Computed values

Formula, Symmetry, Case, Functional, Remark, Result
β-Si₃N₄, "P6₃/m, no. 176", "vanadium substitutional on Si, charge -1, spin 1, about Cs symmetry, nucleus: N with 2 Si at 1.69 Å and 1 V at 1.94 Å, 1.94 Å from the atom with the most spin", DD-PBE0 on HSE06 geometries, -, ¹⁴N isotropic hyperfine coupling constant -4.57 MHz; ¹⁴N anisotropic hyperfine constant b (A∥ = a + 2b) 0.10 MHz; spin-up minus spin-down electron count in the atom's Voronoi cell 0.028 electrons
w-AlN, -, "S substitutional on N (SN), charge 0, spin 1/2, about Cs symmetry, nucleus: N with 4 Al at 1.85 to 1.90 Å, 3.29 Å from the atom with the most spin", PBEsol on HSE06 geometries, -, ¹⁴N isotropic hyperfine coupling constant 31.2 MHz; ¹⁴N anisotropic hyperfine constant b (A∥ = a + 2b) 1.60 MHz; C_Q(¹⁴N) -0.06 MHz; spin-up minus spin-down electron count in the atom's Voronoi cell 0.050 electrons
hexagonal GaN, -, "O substitutional on N complexed with a Li substitutional on Ga (ON–LiGa), charge 0, spin 1/2, about Cs symmetry, nucleus: N with 3 Ga at 1.94 Å, with the most spin", DD-PBE0 on HSE06 geometries, -, ¹⁴N isotropic hyperfine coupling constant 25.7 MHz; ¹⁴N anisotropic hyperfine constant b (A∥ = a + 2b) 34.8 MHz; C_Q(¹⁴N) 4.07 MHz; spin-up minus spin-down electron count in the atom's Voronoi cell 0.746 electrons
c-BN, -, "Si substitutional on B (SiB), charge 0, spin 1/2, about C3v symmetry, nucleus: N with 4 B at 1.57 Å, 2.99 Å from the atom with the most spin, mean of 3 alike", PBEsol on HSE06 geometries, this charge is never the stable one; the cell is far too small for this state, ¹⁴N isotropic hyperfine coupling constant 17.5 MHz; ¹⁴N anisotropic hyperfine constant b (A∥ = a + 2b) 0.02 MHz; C_Q(¹⁴N) 0.22 MHz; spin-up minus spin-down electron count in the atom's Voronoi cell 0.005 electrons
ordered Hf₀.₅Zr₀.₅O₂, "Pc, no. 7", "N substitutional on O complexed with a Ga substitutional on Hf (NO–GaHf), polar orthorhombic phase, Hf and Zr in alternate (001) planes, charge -1, spin 1/2, on the O site with 2 Hf and 1 Zr at a mean 2.11 Å, about C1 symmetry, nucleus: N with 1 Ga at 1.95 Å, 1 Hf at 2.22 Å and 1 Zr at 2.25 Å, part of the defect and with the most spin", DD-PBE0 on HSE06 geometries, this charge is never the stable one, ¹⁴N isotropic hyperfine coupling constant 23.1 MHz; ¹⁴N anisotropic hyperfine constant b (A∥ = a + 2b) 38.2 MHz; C_Q(¹⁴N) 5.32 MHz; spin-up minus spin-down electron count in the atom's Voronoi cell 0.868 electrons
sinoite (Si₂N₂O), -, "F substitutional on O complexed with a F substitutional on O (FO–FO), charge -1, spin 1/2, about Cs symmetry, nucleus: N with 3 Si at 1.71 to 1.80 Å, 1.8 Å from the atom with the most spin, mean of 2 alike", DD-PBE0 on HSE06 geometries, this charge is never the stable one, ¹⁴N isotropic hyperfine coupling constant 19.7 MHz; ¹⁴N anisotropic hyperfine constant b (A∥ = a + 2b) 2.15 MHz; C_Q(¹⁴N) -2.27 MHz; spin-up minus spin-down electron count in the atom's Voronoi cell 0.052 electrons